## rhombohedral Co2Ni3Cu2(11-20) surface (space group R3m), film thickness 6.2 Å
EAM (force field) results
surface energy: 2.01 J/m²

## orthorhombic Cu2GeSe3(0 1 0) surface (space group Imm2), film thickness 5.9 Å
DFT (PBE) results
surface energy: 0.25 J/m²

## rhombohedral In2CS(11-20) surface (space group R3m), film thickness 7.7 Å
DFT (PBE) results
surface energy: 0.73 J/m²

## monoclinic Ti5NbN6(1 0 0) surface (space group C2/m), film thickness 9.0 Å
r2SCAN meta-GGA results
remark: doubtful: it includes the strain energy of another functional's geometry
surface energy: 2.81 J/m²

## ZB InP(1 1 0) surface, film thickness 12.6 Å
CHGNet 0.3.0 (machine-learned potential) results
surface energy: 0.20 J/m²
experimental value: surface energy = 0.86 J/m² (single crystal, (110) face, indentation bend fracture)

## rutile-type IrO2(0 0 1) surface, film thickness 4.7 Å
DFT (PBEsol) results
surface energy: 2.92 J/m²

## orthorhombic InAl2P2As(1 0 0) surface (space group Imm2), film thickness 8.0 Å
r2SCAN+D3(BJ) results
remark: doubtful: it includes the strain energy of another functional's geometry
surface energy: 0.97 J/m²

## monoclinic ordered Ta0.5Nb1.5VC3(1 0 0) surface (space group C2/m), film thickness 9.2 Å
PET-MAD-S 1.6 (machine-learned potential) results
surface energy: 3.33 J/m²

## orthorhombic CoNiSi(1 0 0) surface (space group Pmn21), film thickness 5.5 Å
DFT (PBE) results
surface energy: 2.26 J/m²

## rhombohedral ordered CdS0.6Se0.4(11-20) surface (space group R3m), film thickness 4.3 Å
PBE+D3(BJ) results
remark: doubtful: it includes the strain energy of another functional's geometry
surface energy: 0.48 J/m²

## tetragonal YC2 (space group I4/mmm), (100) surface, 5.4 Å film
DFT (PBEsol) results
surface energy: 1.41 J/m²

## monoclinic ordered Ge0.5Si0.5O2(0 0 1) surface (space group P21), film thickness 7.0 Å
MACE-MPA-0 (machine-learned potential) results
surface energy: 1.41 J/m²

## B20 CoGe(0 0 1) surface (space group P213), film thickness 9.2 Å
DFT (PBEsol) results
surface energy: 1.60 J/m²

## trigonal SnO2(0001) surface (space group P3221), film thickness 8.5 Å
CHGNet 0.3.0+D3(BJ) (machine-learned potential) results
surface energy: 0.96 J/m²

## monoclinic ordered Sc0.5In0.25Al0.25N(0 1 0) surface (space group C2/m), film thickness 6.4 Å
PET-OMat-S (machine-learned potential) results
surface energy: 1.88 J/m²

## cubic CaHF(1 1 0) surface (space group F-43m), film thickness 11.5 Å
DFT (PBE) results
remark: doubtful: it includes the strain energy of another functional's geometry
surface energy: 0.53 J/m²

## orthorhombic PdNiSi2(1 1 0) surface (space group Pmm2), film thickness 6.8 Å
DFT-LDA results
remark: doubtful: it includes the strain energy of another functional's geometry
surface energy: 1.32 J/m²

## NiSi2 (space group P-3m1), (0001) surface, 15.9 Å film
revPBE results
remark: doubtful: it includes the strain energy of another functional's geometry
surface energy: 1.25 J/m²

## trigonal In2NP(11-20) surface (space group P3m1), film thickness 7.6 Å
DFT (PBE) results
surface energy: 0.43 J/m²

## trigonal ZrTa2C3(10-10) surface (space group P-3m1), film thickness 11.0 Å
vdW-DF-cx results
remark: doubtful: it includes the strain energy of another functional's geometry
surface energy: 4.22 J/m²

## orthorhombic GaAl2P2As(0 1 0) surface (space group Imm2), film thickness 5.9 Å
PBE+D3(BJ) results
remark: doubtful: it includes the strain energy of another functional's geometry
surface energy: 1.23 J/m²

## rhombohedral ordered GeS0.2Se0.4Te0.4(11-20) surface (space group R3m), film thickness 8.0 Å
SevenNet-0 (machine-learned potential) results
surface energy: 0.14 J/m²

## stishovite (SiO2), (1 1 0)-oriented surface, film thickness 15.0 Å
non-SCC DFTB (tight binding) results
surface energy: 0.66 J/m²
experimental value: SiO2 (phase not stated): mean surface energy = 0.287 J/m² (surface free energy in vacuo)

## CoNiGeSi (space group Pmc21), (010) surface, 11.8 Å film
r2SCAN meta-GGA results
remark: doubtful: it includes the strain energy of another functional's geometry
surface energy: 2.11 J/m²